{"compound": "Zn impurity at the bcc-Mo Σ13(431)[-111] STGB", "system": "one solute per 1.01 nm² of boundary area", "method": "RPBE", "remark": "the same calculation in r2SCAN missed its lab check", "segregation energy from a substitutional site in bulk Mo (negative if bound) (most stable site) [eV]": -0.33}